Q: What does scalar-relativistic LDA give for an isolated system of one neutral fluorine atom and one neutral neon atom (lowest electronic state found, head-on collision, by centre-of-mass energy) (remark: not checked against measurements)?
A: The distance of closest approach (at 1 eV) is 1.548 Å, the distance of closest approach (at 3 eV) is 1.380 Å, the distance of closest approach (at 10 eV) is 1.163 Å, the distance of closest approach (at 30 eV) is 0.884 Å, the distance of closest approach (at 100 eV) is 0.640 Å and the distance of closest approach (at 300 eV) is 0.4637 Å.

Q: What does ωB97M-V//ωB97X-D3(BJ) give for cleavage of the CoH–Cl bond in gas-phase CoHCl (remark: not checked against measurements)?
A: The bond dissociation energy at 0 K is 3.93 eV.

Q: What does optB88-vdW//rev-vdW-DF2 give for the CCHC(O)CHC adsorbate on Rh(211) (remark: the same calculation in rev-vdW-DF2 missed its lab check)?
A: The formation energy (against CH4(g), H2O(g) and H2(g)) is 5.36 eV.

Task: estimate the rev-vdW-DF2 result for a bilayer of H-WSTe (S-W-Te from the bottom) on WSe2 in AbA CbC stacking (sites lettered from the bottom, anions in capitals, strained to a common lattice) (remark: not checked against measurements).
Answer: electrostatic potential step (vacuum above minus below) 1313.3 mV, interlayer shear mode of rigid layers 12.8 cm-1 and interlayer breathing mode of rigid layers 24.1 cm-1

Task: estimate the r2SCAN+rVV10 result for H2S on an otherwise clean W(110) surface (coverage 0.88 per nm², intact) (remark: at best metastable, as a reacted form is lower in r2SCAN+rVV10).
Answer: net Bader charge on the adsorbate -0.22 e and work function change on adsorption -0.67 eV

Q: What does rev-vdW-DF2 give for a single MoSe2 layer (BcB) between a lower WSe2 layer (AbA) and an upper WSe2 layer (CaC) (sites lettered from the bottom, anions in capitals, strained to a common lattice) (remark: not checked against measurements)?
A: The lattice constant is 3.297 Å, the interlayer binding energy (per interface) is 22.54 meV/Å², the electrostatic potential step (vacuum above minus below) is -107.9 mV and the out-of-plane 2D polarization (positive upward) is -0.955 pC/m.

Q: What does PBE0-D3(BJ)/SMD//B3LYP-D4 give for the reaction H2O + GeF3(GeH3) → GeH4 + GeF3(OH) in aqueous solution (undissociated molecules at 1 mol/L in pure water, no explicit solvent) (remark: checked against only a few measurements)?
A: The Gibbs energy of reaction at 25 °C is 35.8 kJ/mol.

Q: What does harmonic transition-state theory on RPBE//rev-vdW-DF2 give for the decomposition of adsorbed Al(acac)I into adsorbed AlI and adsorbed acetylacetonate on CoAl(110) with Al/Co termination (acac: acetylacetonate) (remark: the saddle has no imaginary mode on a rigid slab; DFT didn't follow the whole path)?
A: The log10 of the backward rate constant in s⁻¹ (300 °C, per site at unit coverages) is 8.9.

Task: estimate the rev-vdW-DF2 on r2SCAN+rVV10 geometries result for one H2O molecule in TiO2 glass (at one cell's bottleneck, in a ring of 5 Ti and 5 O atoms, centred 1.6 Å from the nearest atom of the undisturbed glass, closest contact H to O 1.48 Å) (remark: not checked against measurements; a learned potential made the glass; bonds of the glass change; for the intact gas, which may also react with the glass; a lower path may be missing).
Answer: barrier to permeation (highest point of the easiest path through the glass, relative to the free gas) 1.75 eV and barrier to diffusion (highest point of the easiest path through the glass, relative to the lowest site) 2.27 eV

Q: What does PW6B95-D3(BJ)//ωB97X-D3(BJ) give for the gas-phase formation of TaH(CH3)2Cl2 and AlH2(CH3) from Ta(CH3)3Cl2 and AlH3 via ligand exchange (remark: not checked against measurements; one step's saddle wasn't found in DFT)?
A: The transition-state enthalpy at 298 K (relative to the separated reactants, singlet path, step 2 of 2) is -52.3 kJ/mol.

Q: What does ωB97X-D3(BJ) give for the gas-phase reaction Ru(C2H5)Cp(CO)2 + SiH3OH → Ru(OSiH3)Cp(CO)2 + C2H6 (second reactant: a molecular model of a lone silanol, in its smallest model; surface modeled: silica)?
A: The Ru-O distance (new bond in the first product) is 2.05 Å, the Ru-O Mayer bond order (new bond in the first product) is 0.68, the Hirshfeld charge on the Ru in the first product is 0.40 e, the H-C distance (new bond in the second product) is 1.10 Å and the H-C Mayer bond order (new bond in the second product) is 0.98.

Q: What does a collision-limit estimate on CCSD(T)//PBE0-D3(BJ) with Lindemann falloff give for the gas-phase reaction Ti(N(CH3)2)4 → Ti(N(CH3)2)3 + N(CH3)2 (remark: not checked against measurements)?
A: The log10 of an upper bound on the rate constant in s⁻¹ (300 °C, in 100 Pa of N2) is -12.2.